Nb6WMo5 (space group Immm) was studied in DFT-r2SCAN, where its electronic DOS in a window of about ±0.4 eV centered on the Fermi energy equals 0.669 states/eV per atom.
Neutral v_Hf (site 2 of 2) in hexagonal ordered Hf2CSi0.5Ge0.5 (space group P-6m2) (32-site supercell) was studied in HLE17, where its electronic DOS in a window of about ±0.4 eV centered on the Fermi energy equals 0.323 states/eV per atom.
tetragonal GaZnPdRh (space group P4mm) was studied in r²SCAN+D3(BJ)-ATM, where its electronic DOS in a window of about ±0.4 eV centered on the Fermi energy equals 0.318 states/eV per atom.
Within OFR2, Ni_Ti in tetragonal Al2Ti (space group I41/amd) (1 out of 8) is found to have an electronic DOS in a window of about ±0.4 eV centered on the Fermi energy of 0.465 states/eV per atom.
Within DFT (LDA), orthorhombic Pd6Ti2HfZr3 (space group Cmmm) is found to have an electronic DOS in a window of about ±0.4 eV centered on the Fermi energy of 1.056 states/eV per atom.
monoclinic ordered MoSe1.5Te0.5 (space group Pm) was studied in optB86b-vdW, where its electronic DOS in a window of about ±0.4 eV centered on the Fermi energy equals 0.315 states/eV per atom.
Within GFN1-xTB (tight binding), Ga_Ta in trigonal TaSi4C5 (space group P3m1) (1 out of 4) is found to have an electronic DOS in a window of about ±0.4 eV centered on the Fermi energy of 0.184 states/eV per atom.
Within DFT (LDA), neutral Ni_Se in cubic Bi2Ni3Se2 (space group I213) (28-site supercell) is found to have an electronic DOS in a window of about ±0.4 eV centered on the Fermi energy of 0.513 states/eV per atom.